Calculated properties

Formula & Case & Method & Remark & Energy relative to AbC AccA stacking [meV per unit cell] & Perpendicular distance between facing atomic planes of neighbouring layers [Å] & Potential step (top vacuum minus bottom vacuum) [mV] & ω_shear (rigid layers) [1/cm] & Wavenumber of the rigid-layer breathing mode [1/cm] \\
\hline
bilayer of GaSe-type GaInS2 (S-Ga-In-S from the bottom) on HfSe2 in AbC BaaB stacking & anion positions in capital letters, lowest plane first, strained to remove the lattice mismatch & LDA & not checked against measurements & 17.48 & 3.001 & -453.0 & 12.0 & 27.4 \\